InGa2Bi3 (space group I-4m2) was studied in WC, where its density of states within about 0.2 eV of the Fermi energy equals 0.151 states/eV per atom. Within revPBE, MnCoPd2 (space group Pmmm) ((100)-plane biaxial strain: +2.4%) is found to have a density of states within about 0.2 eV of the Fermi energy of 0.823 states/eV per atom, an avg. Fermi velocity vF of 3.196 10⁵ m/s, a spin polarization around the Fermi energy of -63.29 % and a largest atomic spin magnetic moment of 3.699 μB.